{"compound": "cubic V₆IrAu", "space_group": "Pm-3", "system": "neutral Au_V, 32-site supercell, all Δμ = 0 relative to the elemental phases", "method": "MS0", "remark": "doubtful: it includes the strain energy of another functional's geometry", "E_form [eV]": 0.80}
{"compound": "rhombohedral Pb₃SnSe₂Te₂", "space_group": "R3m", "system": "neutral Te_Se (next to 6 Pb), 32-site supercell, all Δμ = 0 relative to the elemental phases", "method": "PET-MAD-S 1.6 (machine-learned potential)", "E_form [eV]": 0.39}
{"compound": "tetragonal Ag₉Zn₂Al", "space_group": "P4/mmm", "system": "neutral V_Ag (site 3 of 4), 24-site supercell, all Δμ = 0 relative to the elemental phases", "method": "r²SCAN-L", "remark": "doubtful: it includes the strain energy of another functional's geometry", "E_form [eV]": 0.51}
{"compound": "triclinic Mg₃Cd₃Se₄Te₂", "space_group": "P1", "system": "neutral V_Te (next to 2 Cd and 2 Mg), 24-site supercell, all Δμ = 0 relative to the elemental phases", "method": "r²SCAN+D4", "remark": "doubtful: it includes the strain energy of another functional's geometry", "E_form [eV]": 2.79}
{"compound": "cubic TaRhCuGa", "space_group": "F-43m", "system": "neutral V_Cu, 32-site supercell, all Δμ = 0 relative to the elemental phases", "method": "r2SCAN", "E_form [eV]": -0.02}
{"compound": "orthorhombic ordered InAs₀.₂₅Sb₀.₇₅", "space_group": "Pmm2", "system": "neutral V_As, 32-site supercell, all Δμ = 0 relative to the elemental phases", "method": "HSE06", "remark": "doubtful: it includes the strain energy of another functional's geometry", "E_form [eV]": 2.69}
{"compound": "triclinic MoCuAl₁₀", "space_group": "P-1", "system": "neutral Bᵢ, 36-site supercell, all Δμ = 0 relative to the elemental phases", "method": "HSE06", "remark": "doubtful: it includes the strain energy of another functional's geometry", "E_form [eV]": 1.10}
{"compound": "hexagonal Hf₄AuC₂S", "space_group": "P-6m2", "system": "neutral V_S, 32-site supercell, all Δμ = 0 relative to the elemental phases", "method": "r2SCAN", "remark": "doubtful: it includes the strain energy of another functional's geometry", "E_form [eV]": 4.28}
{"compound": "Ti2Pt9Ge", "space_group": "P4/mmm", "system": "neutral Pt vacancy (site 3 of 4), 24-atom cell, from the pure elements", "method": "PBEsol", "E_form [eV]": 2.08}
{"compound": "Ta3Mo3C4", "space_group": "P4mm", "system": "neutral Ta vacancy (site 1 of 3), 40-atom cell, from the pure elements", "method": "r²SCAN+SOC", "remark": "doubtful: it includes the strain energy of another functional's geometry", "E_form [eV]": 4.35}
{"compound": "rhombohedral Y₅Zr₃N₈", "space_group": "R-3m", "system": "neutral V_Zr, 32-site supercell, all Δμ = 0 relative to the elemental phases", "method": "LDA", "remark": "doubtful: it includes the strain energy of another functional's geometry", "E_form [eV]": 6.46}
{"compound": "rhombohedral RbTlS", "space_group": "R3m", "system": "neutral Hᵢ, 36-site supercell, all Δμ = 0 relative to the elemental phases", "method": "r²SCAN+D3(BJ)", "E_form [eV]": 1.46}
{"compound": "Pt3Au2Cu4", "space_group": "C2/m", "system": "neutral Cu-on-Pt antisite (next to 3 Au, 6 Cu and 3 Pt), 36-atom cell, from the pure elements", "method": "PBEsol", "E_form [eV]": -0.11}
{"compound": "tetragonal ordered Hf₀.₅Zr₀.₅O₂", "space_group": "I4₁/amd", "system": "neutral V_Zr, 24-site supercell, all Δμ = 0 relative to the elemental phases", "method": "HSE06", "remark": "doubtful: it includes the strain energy of another functional's geometry", "E_form [eV]": 18.47}
{"compound": "monoclinic In₃Ga₄AsSb₆", "space_group": "Cm", "system": "neutral V_Sb (site 4 of 6), 42-site supercell, all Δμ = 0 relative to the elemental phases", "method": "r2SCAN", "remark": "doubtful: it includes the strain energy of another functional's geometry", "E_form [eV]": 3.15}
{"compound": "monoclinic Mg₂Sn₃ZnO₆", "space_group": "Pm", "system": "neutral V_Mg (site 1 of 2), 24-site supercell, all Δμ = 0 relative to the elemental phases", "method": "rev-vdW-DF2", "remark": "doubtful", "E_form [eV]": 6.01}
{"compound": "tetragonal Pd₅BiAs", "space_group": "P4/mmm", "system": "neutral Bi_Pd (11-fold site), 28-site supercell, all Δμ = 0 relative to the elemental phases", "method": "PBEsol", "E_form [eV]": 2.02}
{"compound": "rhombohedral Ca₂IrRh₃", "space_group": "R-3m", "system": "neutral V_Ir, 24-site supercell, all Δμ = 0 relative to the elemental phases", "method": "r²SCAN-L", "remark": "doubtful: it includes the strain energy of another functional's geometry", "E_form [eV]": 1.46}
{"compound": "rhombohedral Co₃AuSb₁₂", "space_group": "R-3", "system": "neutral Co_Sb (next to 2 Co), 32-site supercell, all Δμ = 0 relative to the elemental phases", "method": "r2SCAN", "E_form [eV]": 1.74}
{"compound": "monoclinic HgGa₂S₂Se₂", "space_group": "C2", "system": "neutral V_Ga (site 2 of 2), 35-site supercell, all Δμ = 0 relative to the elemental phases", "method": "HSE06", "remark": "doubtful: it includes the strain energy of another functional's geometry", "E_form [eV]": 3.99}
{"compound": "TiSn₄S₅Se₅", "system": "neutral S_Se (site 5 of 5) in a sheet, 30-site supercell, all Δμ = 0 relative to the elemental phases", "method": "r²SCAN+D3(BJ)-ATM", "E_form [eV]": -0.30}
{"compound": "triclinic Ca₃Mg₇In₄", "space_group": "P-1", "system": "neutral Hᵢ, 28-site supercell, all Δμ = 0 relative to the elemental phases", "method": "r2SCAN", "E_form [eV]": 0.14}
{"compound": "inverse spinel nickel manganite", "space_group": "Imma", "system": "neutral V_Ni, 28-site supercell, all Δμ = 0 relative to the elemental phases", "method": "BLYP", "remark": "doubtful: it includes the strain energy of another functional's geometry", "E_form [eV]": 0.84}
{"compound": "LuWO4Cl", "space_group": "P-1", "system": "neutral Cl vacancy, 42-atom cell, from the pure elements", "method": "r2SCAN", "remark": "doubtful: it includes the strain energy of another functional's geometry", "E_form [eV]": 3.50}